We ran LC-ωPBE on MgAl2Se4 in I-42m and found that its computed smallest direct gap is 7.934 eV. When La<sub>2</sub>Sr<sub>2</sub>O<sub>2</sub>S<sub>3</sub> in C2/m is calculated with GGA-PBEsol (remark: doubtful), the electron effective mass is 0.95 m_e. When AgKH2 in R3m is calculated with DFT-LDA (remark: doubtful), the electron effective mass is 0.41 m_e. We ran DFT-LDA on CaS<sub>2</sub> in I4/mcm and found that its harmonic mean of the directional hole effective masses is 0.417 m_e, its arithmetic mean of the Voigt and Reuss shear moduli is 42.52 GPa, its VRH Young's modulus is 105.8 GPa, its stiffness matrix element C11 is 117.8 GPa and its stiffness matrix element C12 is 76.69 GPa.